Simulation summary

* O vacancy plus N close to the interface between SiO2 and a polar face of GaN, depth 0.7 Å in a-SiO2 from interface 1 with the Ga face (0001) of GaN: TASK (remark: one site in one model; the same calculation in HSE06 missed its lab check) defect transition level (0/-1) above E_V of GaN 1.42 eV
* O on N's site with added H near the interface of Si3N4 on the polar faces of GaN, N-face GaN(000-1)/Si3N4, interface no. 2, 6.0 Å on the GaN side: TASK (remark: one site in one model; a metastable level in HSE06; the same calculation in HSE06 missed its lab check) defect transition level (+1/0) above E_V of GaN 0.63 eV
* V_Ga + 3 H near the Al2SiO5/GaN(0001) interface, Ga-face GaN(0001)/Al2SiO5, interface no. 1, 3.5 Å on the GaN side: HSE06 (remark: one site in one model; a metastable level; this method missed its lab check) defect transition level (+1/0) above E_V of GaN 0.48 eV
* (V_O + S) near the interface of GaN(0001) with overlying Al2O3, depth 0.8 Å in a-Al2O3 from interface 1 with the Ga face (0001) of GaN: HISS (remark: one site in one model; a metastable level in HSE06; the same calculation in HSE06 missed its lab check) defect transition level (+1/0) above E_V of GaN 0.44 eV
* a Ga vacancy near the interface of pseudomorphic Al0.25Ga0.75N on GaN(0001), 3.5 Å into the Al0.25Ga0.75N from interface 2, the N face, (000-1), of GaN against Al0.25Ga0.75N, at a site bonded to 4 N: HISS (remark: one site in one model; a metastable level in HSE06; a broken-symmetry spin state; the same calculation in HSE06 missed its lab check) defect transition level (+1/0) above E_V of GaN 1.35 eV
* vacancy on the Ga site near the interface of HfO2 and GaN (0001), 3.5-Å depth in GaN relative to interface 1, (0001) (Ga-polar) GaN face adjoining HfO2, bonded to 4 N atoms: HISS (remark: one site in one model; the same calculation in HSE06 missed its lab check) defect transition level (-2/-3) above E_V of GaN 2.50 eV
* Al vacancy near the interface of pseudomorphic Al0.5Ga0.5N on GaN(0001), interface 1 (Ga-polar (0001) GaN vs Al0.5Ga0.5N), 4.1 Å into Al0.5Ga0.5N, 4 N nearest neighbours: r2SCAN (remark: one site in one model; the same calculation in HSE06 missed its lab check) defect transition level (0/-1) above E_V of GaN 0.93 eV, defect transition level (-1/-2) above E_V of GaN 1.37 eV, defect transition level (-2/-3) above E_V of GaN 1.61 eV